First-principles data

Task: estimate the HSE06 hybrid DFT result for the Bi2AsS2(010) surface [C2/m, no. 12] (4.0 Å thick film).
Answer: computed lowest direct bandgap 1.620 eV